## polar o-phase ZrO2 with Ge replacing 6.25% of the cations plane by plane, in adjacent cation planes normal to its b axis, uniform switching with interconversion of polar and spacer layers, Zr30Ge2O64 supercell, no external stress
r²SCAN results
remark: not checked against measurements
barrier height for polarization switching: 3.0 meV per formula unit
ΔE(reversed − initial), same dopant site occupancy: 0.1 meV per formula unit
half the switched polarization along c: 39.2 μC/cm2

## amorphous InGaZnO4 with a low mass density of 5.24 g cm⁻³, O atom (bonded to 2 In and 1 Ga; 3.89 Å from the defect) at interstitial H (charge -1; as a hydroxyl; nearest metals Zn at 2.5 Å, In at 2.7 Å, In at 2.9 Å, Zn at 3.0 Å and In at 3.4 Å)
HSE06 on r²SCAN geometries results
remark: such values missed their lab check; a learned potential made the glass; the structure isn't a minimum in HSE06; it may ionize in a larger cell; metals trap two of the electrons, and in HSE06 such forms are almost never as stable as charge +1
¹⁷O quadrupole coupling constant (C_Q): 6.62 MHz

## HCl adsorbed on bare ZrN(100), coverage 0.73 per nm², reacted: split into Cl (on Zr) and H (on Zr), 1 Cl-H bond opened
vdW-DF2 results
minimum Cl-Zr distance between adsorbate Cl and surface Zr: 2.51 Å

## t-phase ZrO2 (space group P42/nmc), coherent with the (111) plane of the polar phase at +2% biaxial strain, in its own most stable orientation
r²SCAN+rVV10 results
remark: not checked against measurements
mean high-frequency relative permittivity: 5.07

## a-SiC:H with 42 at.% H (modeled as Si40C44H60), reaction Si-CH3 + H2 → Si-H + CH4 of one molecule with one Si-CH3 bond, at one 1.88 Å bond picked for a low transition state and for a low product, with the attacked Si bonded to 2 C and 2 Si, and the leaving C to 3 H and 1 Si at angles of 108°, 109° and 114° to the bond
r²SCAN on r²SCAN+rVV10 geometries results
remark: the same calculation in r2SCAN+rVV10 missed its lab check on reaction energies; the glass is a bond-switching model
net reaction energy (zero at infinitely separated molecule and glass, byproduct evolved as free gas, exothermic negative): -0.69 eV

## reactant complex of the gas-phase abstraction Cu(iPr-amd) + H → Cu(CH3CH(CH2)NC(CH3)NCH(CH3)CH3) + H2, doublet; iPr-amd: N,N'-diisopropylacetamidinate
ωB97X-D3(BJ) results
entropy relative to the separated reactants at 298 K and 1 bar: -103.1 J/(mol K)
Cu–H distance for the extra bond between the two reactants: 1.51 Å
order of the additional copper-hydrogen bond between the two reacting species from Mayer analysis: 0.90
Hirshfeld charge of the first reactant fragment: 0.23 e
spin density summed over the first reactant's atoms: 0.90

## cyclo[C(CCH2)CHCH(O)CHCHCH]* + O* → cyclo[C(CCH)CHCH(O)CHCHCH]* + OH* on Mo(111)
RPBE//rev-vdW-DF2 results
remark: not checked against measurements
energy change of the surface reaction, each species adsorbed on its own: 0.20 eV

## Sc-doped monoclinic Hf0.5Zr0.5O2 (P21/c) with Sc on 6.25% of cation sites and charge-compensating vacancies on 1.56% of O sites, film constrained in plane to the (111) net of the polar phase, biaxially strained by +3%, own lowest-energy orientation, alloy modeled by one Hf15Zr15Sc2O63 SQS
GGA-PBEsol results
remark: not checked against measurements
average clamped static dielectric constant: 20.6
static relative permittivity perpendicular to the film plane, strain held fixed, long axis inclined about 55° and twofold axis about 55° to the normal, the normal within the obtuse monoclinic angle: 20.4
mean high-frequency relative permittivity: 5.21
smallest eigenvalue of the static εr tensor at zero strain change: 16.9
middle principal static relative permittivity at fixed strain: 21.3
largest principal static relative permittivity ε^S: 23.5

## zinc blende GaN doped with 45.8% Sc on the cation sites, fully relaxed, single Ga26Sc22N48 SQS
r²SCAN results
lattice parameter a: 4.671 Å

## vacancy-compensated P42/nmc HfO2 with 12.5 cation% Al and 3.12% of the O sites empty (dopants filling adjacent cation layers in sequence, layer normal along c of the polar phase), Hf28Al4O62 supercell, cell shape and volume relaxed to zero stress
GGA-PBEsol results
remark: the same calculation in r2SCAN+rVV10 missed its lab check; the tetragonal cell is distorted, and is tetragonal only on average
ΔE vs. Pca2_1: 4.5 meV per formula unit

## SiHCl3 adsorbed on Co/Si-terminated CoSi(100)
optB88-vdW//rev-vdW-DF2 results
remark: the same calculation in rev-vdW-DF2 missed its lab check; a pose with a barely broken bond is lower; some starts fell apart, so it may be short-lived
adsorbate binding energy (negative = attractive): -1.19 eV
formation energy referenced to gas-phase HCl, SiH4 and H2: -3.69 eV

## the gas-phase oxidative addition Rh(acac) + CH4 → RhH(acac)(CH3), acac: acetylacetonate
PW6B95-D3(BJ)//ωB97X-D3(BJ) results
remark: the same calculation in ωB97M-V missed its lab check on transition metals' reaction enthalpies; a ground state's spin is unsure
reaction enthalpy ΔHr (298 K): -25.6 kJ/mol